Computed values

Ag₂Sr₃ [R3̄, No. 148], r2SCAN-relaxed structure by PBEsol + Boltzmann transport with a constant mean free path (remark: the same calculation in r2SCAN missed its lab check) -> ordinary weak-field Hall coefficient at 295 K (negative if electron-like) (field along a) 0.432 ×10⁻¹⁰ m³/C, ordinary weak-field Hall coefficient at 295 K (negative if electron-like) (field along c) -1.28 ×10⁻¹⁰ m³/C, ordinary weak-field Hall coefficient at 295 K (negative if electron-like) (averaged over directions) -0.139 ×10⁻¹⁰ m³/C
Pd₁₅P₂ [R3̄, No. 148], r2SCAN-relaxed structure by PBEsol + Boltzmann transport with a constant relaxation time (remark: the same calculation in r2SCAN missed its lab check on Hall coefficients for a constant mean free path; the mean Hall coefficient's sign depends on the scattering that is assumed) -> ordinary weak-field Hall coefficient at 295 K (negative if electron-like) (field along a) -4.96 ×10⁻¹⁰ m³/C, ordinary weak-field Hall coefficient at 295 K (negative if electron-like) (field along c) -5.40 ×10⁻¹⁰ m³/C, ordinary weak-field Hall coefficient at 295 K (negative if electron-like) (averaged over directions) -5.11 ×10⁻¹⁰ m³/C
Au₂Lu [I4/mmm, No. 139], r2SCAN-relaxed structure by r²SCAN + spin-orbit coupling + Boltzmann transport with a constant relaxation time (remark: the same calculation in r2SCAN missed its lab check on Hall coefficients for a constant mean free path) -> ordinary weak-field Hall coefficient at 295 K (negative if electron-like) (field along a) -3.26 ×10⁻¹⁰ m³/C, ordinary weak-field Hall coefficient at 295 K (negative if electron-like) (field along c) 1.23 ×10⁻¹⁰ m³/C, ordinary weak-field Hall coefficient at 295 K (negative if electron-like) (averaged over directions) -1.77 ×10⁻¹⁰ m³/C
LiMg2Tl [Fm-3m], r2SCAN structure by LAK + Boltzmann transport with a constant mean free path (remark: the same calculation in r2SCAN missed its lab check; the lattice has imaginary phonons at 295 K in one or more functionals) -> ordinary weak-field Hall coefficient at 295 K (negative if electron-like) 0.505 ×10⁻¹⁰ m³/C
ZrCo6Ge6 [P6/mmm], r2SCAN structure by LAK + Boltzmann transport with a constant relaxation time (remark: the same calculation in r2SCAN missed its lab check on Hall coefficients for a constant mean free path; so anisotropic that a polycrystal's value can lie far from the mean) -> ordinary weak-field Hall coefficient at 295 K (negative if electron-like) (field along a) 1.03 ×10⁻¹⁰ m³/C, ordinary weak-field Hall coefficient at 295 K (negative if electron-like) (field along c) 5.38 ×10⁻¹⁰ m³/C, ordinary weak-field Hall coefficient at 295 K (negative if electron-like) (averaged over directions) 2.48 ×10⁻¹⁰ m³/C
ε-hafnium(II) hydride [I4/mmm, No. 139], r2SCAN-relaxed structure by LAK + Boltzmann transport with a constant mean free path (remark: the same calculation in r2SCAN missed its lab check) -> ordinary weak-field Hall coefficient at 295 K (negative if electron-like) (field along a) -1.85 ×10⁻¹⁰ m³/C, ordinary weak-field Hall coefficient at 295 K (negative if electron-like) (field along c) -8.23 ×10⁻¹⁰ m³/C, ordinary weak-field Hall coefficient at 295 K (negative if electron-like) (averaged over directions) -3.98 ×10⁻¹⁰ m³/C
RhSc₃C₄ [C2/m, No. 12], DFT-r2SCAN optimised structure, c_0 < a_0 < b_0 by r²SCAN + spin-orbit coupling + Boltzmann transport with a constant relaxation time (remark: the same calculation in r2SCAN missed its lab check on Hall coefficients for a constant mean free path; so anisotropic that a polycrystal's value can lie far from the mean) -> ordinary weak-field Hall coefficient at 295 K (negative if electron-like) (averaged over directions) 12.8 ×10⁻¹⁰ m³/C
CoCaSi [P4/nmm, No. 129], r2SCAN-relaxed structure by r²SCAN + Boltzmann transport with a constant mean free path (remark: this method missed its lab check; without dispersion, so weakly bound layers or chains may lie too far apart) -> ordinary weak-field Hall coefficient at 295 K (negative if electron-like) (field along a) 3.74 ×10⁻¹⁰ m³/C, ordinary weak-field Hall coefficient at 295 K (negative if electron-like) (field along c) 2.19 ×10⁻¹⁰ m³/C, ordinary weak-field Hall coefficient at 295 K (negative if electron-like) (averaged over directions) 3.22 ×10⁻¹⁰ m³/C
β-MgPd3 [Pm-3m], r2SCAN structure by PBEsol + Boltzmann transport with a constant relaxation time (remark: the same calculation in r2SCAN missed its lab check on Hall coefficients for a constant mean free path) -> ordinary weak-field Hall coefficient at 295 K (negative if electron-like) -1.48 ×10⁻¹⁰ m³/C
Ca₅Ge₃ [I4/mcm, No. 140], r2SCAN-relaxed structure by HSE06 + Boltzmann transport with a constant relaxation time (remark: the same calculation in r2SCAN missed its lab check on Hall coefficients for a constant mean free path; the structure isn't fully relaxed; its Fermi surface is small, so slight doping could change this greatly; a component's sign depends on the scattering that is assumed) -> ordinary weak-field Hall coefficient at 295 K (negative if electron-like) (field along a) -276 ×10⁻¹⁰ m³/C, ordinary weak-field Hall coefficient at 295 K (negative if electron-like) (field along c) -403 ×10⁻¹⁰ m³/C, ordinary weak-field Hall coefficient at 295 K (negative if electron-like) (averaged over directions) -319 ×10⁻¹⁰ m³/C
Pb₅Sc₆ [Ibam, No. 72], DFT-r2SCAN optimised structure, c_0 < a_0 < b_0 by PBEsol + Boltzmann transport with a constant mean free path (remark: the same calculation in r2SCAN missed its lab check; a component's sign depends on the scattering that is assumed) -> ordinary weak-field Hall coefficient at 295 K (negative if electron-like) (field along a) 8.14 ×10⁻¹⁰ m³/C, ordinary weak-field Hall coefficient at 295 K (negative if electron-like) (field along b) 16.1 ×10⁻¹⁰ m³/C, ordinary weak-field Hall coefficient at 295 K (negative if electron-like) (field along c) 2.99 ×10⁻¹⁰ m³/C, ordinary weak-field Hall coefficient at 295 K (negative if electron-like) (averaged over directions) 9.06 ×10⁻¹⁰ m³/C
Au₇Rb₃ [Cmmm, No. 65], after r2SCAN structural relaxation, unit cell with a < c < b by LAK + Boltzmann transport with a constant relaxation time (remark: the same calculation in r2SCAN missed its lab check on Hall coefficients for a constant mean free path; a component's sign depends on the scattering that is assumed; so anisotropic that a polycrystal's value can lie far from the mean) -> ordinary weak-field Hall coefficient at 295 K (negative if electron-like) (field along a) 0.841 ×10⁻¹⁰ m³/C, ordinary weak-field Hall coefficient at 295 K (negative if electron-like) (field along b) 2.34 ×10⁻¹⁰ m³/C, ordinary weak-field Hall coefficient at 295 K (negative if electron-like) (field along c) 10.8 ×10⁻¹⁰ m³/C, ordinary weak-field Hall coefficient at 295 K (negative if electron-like) (averaged over directions) 4.64 ×10⁻¹⁰ m³/C
α-elemental gallium, after r2SCAN structural relaxation, unit cell with a < c < b by HSE06 + Boltzmann transport with a constant relaxation time (remark: the same calculation in r2SCAN missed its lab check on Hall coefficients for a constant mean free path; a component's sign depends on the scattering that is assumed; so anisotropic that a polycrystal's value can lie far from the mean) -> ordinary weak-field Hall coefficient at 295 K (negative if electron-like) (field along a) -5.45 ×10⁻¹⁰ m³/C, ordinary weak-field Hall coefficient at 295 K (negative if electron-like) (field along b) -1.10 ×10⁻¹⁰ m³/C, ordinary weak-field Hall coefficient at 295 K (negative if electron-like) (field along c) -8.00 ×10⁻¹⁰ m³/C, ordinary weak-field Hall coefficient at 295 K (negative if electron-like) (averaged over directions) -4.85 ×10⁻¹⁰ m³/C
δ-tantalum(III) nitride, r2SCAN-relaxed structure by r²SCAN + spin-orbit coupling + Boltzmann transport with a constant mean free path (remark: the same calculation in r2SCAN missed its lab check; the lattice has imaginary phonons at 295 K in one or more functionals) -> ordinary weak-field Hall coefficient at 295 K (negative if electron-like) -0.399 ×10⁻¹⁰ m³/C
B2 AgSc, r2SCAN-relaxed structure by r²SCAN + Boltzmann transport with a constant relaxation time (remark: this method missed its lab check on Hall coefficients for a constant mean free path) -> ordinary weak-field Hall coefficient at 295 K (negative if electron-like) 0.454 ×10⁻¹⁰ m³/C
orthorhombic CuS [Cmcm], r2SCAN structure, axes a < b < c by r²SCAN + Boltzmann transport with a constant relaxation time (remark: this method missed its lab check on Hall coefficients for a constant mean free path; so anisotropic that a polycrystal's value can lie far from the mean) -> ordinary weak-field Hall coefficient at 295 K (negative if electron-like) (field along a) 3.04 ×10⁻¹⁰ m³/C, ordinary weak-field Hall coefficient at 295 K (negative if electron-like) (field along b) 4.14 ×10⁻¹⁰ m³/C, ordinary weak-field Hall coefficient at 295 K (negative if electron-like) (field along c) 6.62 ×10⁻¹⁰ m³/C, ordinary weak-field Hall coefficient at 295 K (negative if electron-like) (averaged over directions) 4.60 ×10⁻¹⁰ m³/C
NiTaB [Cmcm, No. 63], DFT-r2SCAN optimised structure, c_0 < a_0 < b_0 by HSE06 + Boltzmann transport with a constant mean free path (remark: the same calculation in r2SCAN missed its lab check; a component's sign depends on the scattering that is assumed; so anisotropic that a polycrystal's value can lie far from the mean) -> ordinary weak-field Hall coefficient at 295 K (negative if electron-like) (field along a) 0.707 ×10⁻¹⁰ m³/C, ordinary weak-field Hall coefficient at 295 K (negative if electron-like) (field along b) 4.74 ×10⁻¹⁰ m³/C, ordinary weak-field Hall coefficient at 295 K (negative if electron-like) (field along c) 3.23 ×10⁻¹⁰ m³/C, ordinary weak-field Hall coefficient at 295 K (negative if electron-like) (averaged over directions) 2.89 ×10⁻¹⁰ m³/C
delafossite platinum cobalt oxide by r²SCAN + Boltzmann transport with electron-phonon scattering (remark: this method missed its lab check on Hall coefficients for a constant mean free path; so anisotropic that a polycrystal's value can lie far from the mean; numerically unsure, as it hardly conducts in one direction; the functionals disagree on the Hall coefficient's sign) -> ordinary weak-field Hall coefficient at 295 K (negative if electron-like) (field along a) -11.6 ×10⁻¹⁰ m³/C, ordinary weak-field Hall coefficient at 295 K (negative if electron-like) (field along c) -1.80 ×10⁻¹⁰ m³/C, ordinary weak-field Hall coefficient at 295 K (negative if electron-like) (averaged over directions) -8.35 ×10⁻¹⁰ m³/C
ThCr2Si2-type Rh₂SrAs₂, r2SCAN-relaxed structure by r²SCAN + Boltzmann transport with a constant mean free path (remark: this method missed its lab check; the mean Hall coefficient's sign depends on the scattering that is assumed; the bands' parts of the mean Hall coefficient nearly cancel, so unequal scattering could change even its sign) -> ordinary weak-field Hall coefficient at 295 K (negative if electron-like) (field along a) 0.336 ×10⁻¹⁰ m³/C, ordinary weak-field Hall coefficient at 295 K (negative if electron-like) (field along c) -1.63 ×10⁻¹⁰ m³/C, ordinary weak-field Hall coefficient at 295 K (negative if electron-like) (averaged over directions) -0.318 ×10⁻¹⁰ m³/C
CaF2-type cobalt disilicide, r2SCAN-relaxed structure by PBEsol + Boltzmann transport with a constant relaxation time (remark: the same calculation in r2SCAN missed its lab check on Hall coefficients for a constant mean free path) -> ordinary weak-field Hall coefficient at 295 K (negative if electron-like) 2.30 ×10⁻¹⁰ m³/C
YPdSi [Pmmn], r2SCAN structure, axes a < c < b by HSE06 + Boltzmann transport with a constant relaxation time (remark: the same calculation in r2SCAN missed its lab check on Hall coefficients for a constant mean free path; a component's sign depends on the scattering that is assumed; so anisotropic that a polycrystal's value can lie far from the mean) -> ordinary weak-field Hall coefficient at 295 K (negative if electron-like) (field along a) 4.42 ×10⁻¹⁰ m³/C, ordinary weak-field Hall coefficient at 295 K (negative if electron-like) (field along b) 13.8 ×10⁻¹⁰ m³/C, ordinary weak-field Hall coefficient at 295 K (negative if electron-like) (field along c) 3.54 ×10⁻¹⁰ m³/C, ordinary weak-field Hall coefficient at 295 K (negative if electron-like) (averaged over directions) 7.27 ×10⁻¹⁰ m³/C
Sn₂Rh [I4/mcm, No. 140], r2SCAN-relaxed structure by r²SCAN + Boltzmann transport with a constant mean free path (remark: this method missed its lab check; the bands' parts of the mean Hall coefficient nearly cancel, so unequal scattering could change even its sign) -> ordinary weak-field Hall coefficient at 295 K (negative if electron-like) (field along a) 2.50 ×10⁻¹⁰ m³/C, ordinary weak-field Hall coefficient at 295 K (negative if electron-like) (field along c) 0.563 ×10⁻¹⁰ m³/C, ordinary weak-field Hall coefficient at 295 K (negative if electron-like) (averaged over directions) 1.86 ×10⁻¹⁰ m³/C
GaZnY [P6₃/mmc, No. 194], r2SCAN-relaxed structure by r²SCAN + spin-orbit coupling + Boltzmann transport with a constant relaxation time (remark: the same calculation in r2SCAN missed its lab check on Hall coefficients for a constant mean free path; a component's sign depends on the scattering that is assumed) -> ordinary weak-field Hall coefficient at 295 K (negative if electron-like) (field along a) 2.42 ×10⁻¹⁰ m³/C, ordinary weak-field Hall coefficient at 295 K (negative if electron-like) (field along c) 3.77 ×10⁻¹⁰ m³/C, ordinary weak-field Hall coefficient at 295 K (negative if electron-like) (averaged over directions) 2.87 ×10⁻¹⁰ m³/C
Pd₂LaAs₂ [I4/mmm, No. 139], r2SCAN-relaxed structure by LAK + Boltzmann transport with a constant mean free path (remark: the same calculation in r2SCAN missed its lab check) -> ordinary weak-field Hall coefficient at 295 K (negative if electron-like) (field along a) 4.02 ×10⁻¹⁰ m³/C, ordinary weak-field Hall coefficient at 295 K (negative if electron-like) (field along c) 2.26 ×10⁻¹⁰ m³/C, ordinary weak-field Hall coefficient at 295 K (negative if electron-like) (averaged over directions) 3.43 ×10⁻¹⁰ m³/C
NiAs-type SnIr [P6₃/mmc, No. 194] by r²SCAN + Boltzmann transport with electron-phonon scattering (remark: this method missed its lab check on Hall coefficients for a constant mean free path) -> ordinary weak-field Hall coefficient at 295 K (negative if electron-like) (field along a) 0.188 ×10⁻¹⁰ m³/C, ordinary weak-field Hall coefficient at 295 K (negative if electron-like) (field along c) -0.443 ×10⁻¹⁰ m³/C, ordinary weak-field Hall coefficient at 295 K (negative if electron-like) (averaged over directions) -0.022 ×10⁻¹⁰ m³/C
PtBa [P6₃/mmc, No. 194], r2SCAN-relaxed structure by r²SCAN + spin-orbit coupling + Boltzmann transport with a constant mean free path (remark: the same calculation in r2SCAN missed its lab check; a component's sign depends on the scattering that is assumed) -> ordinary weak-field Hall coefficient at 295 K (negative if electron-like) (field along a) -8.51 ×10⁻¹⁰ m³/C, ordinary weak-field Hall coefficient at 295 K (negative if electron-like) (field along c) 16.1 ×10⁻¹⁰ m³/C, ordinary weak-field Hall coefficient at 295 K (negative if electron-like) (averaged over directions) -0.300 ×10⁻¹⁰ m³/C
L12 Pt3Zn [Pm-3m], r2SCAN structure by LAK + Boltzmann transport with a constant relaxation time (remark: the same calculation in r2SCAN missed its lab check on Hall coefficients for a constant mean free path) -> ordinary weak-field Hall coefficient at 295 K (negative if electron-like) 0.697 ×10⁻¹⁰ m³/C
L10 CuAu [P4/mmm], r2SCAN structure by LAK + Boltzmann transport with a constant relaxation time (remark: the same calculation in r2SCAN missed its lab check on Hall coefficients for a constant mean free path; the lattice has imaginary phonons at 295 K in one or more functionals) -> ordinary weak-field Hall coefficient at 295 K (negative if electron-like) (field along a) -0.648 ×10⁻¹⁰ m³/C, ordinary weak-field Hall coefficient at 295 K (negative if electron-like) (field along c) -0.367 ×10⁻¹⁰ m³/C, ordinary weak-field Hall coefficient at 295 K (negative if electron-like) (averaged over directions) -0.554 ×10⁻¹⁰ m³/C
Rh₈Sr₃B₆ [Fmmm, No. 69], r2SCAN-relaxed structure, a < b < c by r²SCAN + Boltzmann transport with a constant relaxation time (remark: this method missed its lab check on Hall coefficients for a constant mean free path) -> ordinary weak-field Hall coefficient at 295 K (negative if electron-like) (field along a) 5.36 ×10⁻¹⁰ m³/C, ordinary weak-field Hall coefficient at 295 K (negative if electron-like) (field along b) 2.23 ×10⁻¹⁰ m³/C, ordinary weak-field Hall coefficient at 295 K (negative if electron-like) (field along c) 6.35 ×10⁻¹⁰ m³/C, ordinary weak-field Hall coefficient at 295 K (negative if electron-like) (averaged over directions) 4.64 ×10⁻¹⁰ m³/C
AuLi₂Sb [F4̄3m, No. 216], r2SCAN-relaxed structure by LAK + Boltzmann transport with a constant relaxation time (remark: the same calculation in r2SCAN missed its lab check on Hall coefficients for a constant mean free path; the lattice has imaginary phonons at 295 K in one or more functionals) -> ordinary weak-field Hall coefficient at 295 K (negative if electron-like) 4.77 ×10⁻¹⁰ m³/C
CuLa₂Ge₆ [Amm2, No. 38], r²SCAN meta-GGA geometry, axes labelled c, a, b from longest to shortest by HSE06 + Boltzmann transport with a constant mean free path (remark: the same calculation in r2SCAN missed its lab check; so anisotropic that a polycrystal's value can lie far from the mean) -> ordinary weak-field Hall coefficient at 295 K (negative if electron-like) (field along a) 8.81 ×10⁻¹⁰ m³/C, ordinary weak-field Hall coefficient at 295 K (negative if electron-like) (field along b) 14.5 ×10⁻¹⁰ m³/C, ordinary weak-field Hall coefficient at 295 K (negative if electron-like) (field along c) 8.59 ×10⁻¹⁰ m³/C, ordinary weak-field Hall coefficient at 295 K (negative if electron-like) (averaged over directions) 10.6 ×10⁻¹⁰ m³/C
In₄PdCa [Cmcm, No. 63], after r2SCAN structural relaxation, unit cell with a < c < b by r²SCAN + spin-orbit coupling + Boltzmann transport with a constant mean free path (remark: the same calculation in r2SCAN missed its lab check) -> ordinary weak-field Hall coefficient at 295 K (negative if electron-like) (field along a) 2.46 ×10⁻¹⁰ m³/C, ordinary weak-field Hall coefficient at 295 K (negative if electron-like) (field along b) 0.309 ×10⁻¹⁰ m³/C, ordinary weak-field Hall coefficient at 295 K (negative if electron-like) (field along c) 2.88 ×10⁻¹⁰ m³/C, ordinary weak-field Hall coefficient at 295 K (negative if electron-like) (averaged over directions) 1.88 ×10⁻¹⁰ m³/C